Computed values

MgNiO2 (space group Pmmm) / r2SCAN meta-GGA / computed bandgap: 2.46 eV
MgHg2Zn2Se5 (space group R3m) / DFT (PBEsol) / wavenumber of the lowest-lying optical phonon at the Brillouin zone centre (negative if imaginary): 18.41 cm^-1
Pb2MgSbP (space group Cmc21) / mBEEF (remark: doubtful: it includes the strain energy of another functional's geometry) / ΔH_f: -0.12 eV/atom
InGaSSe (space group Pmn21) / DFT-LDA (remark: doubtful: it relaxed to a cell whose proportions differ from the given one's by over 8%) / m_h* (harmonic average over directions): 0.374 m₀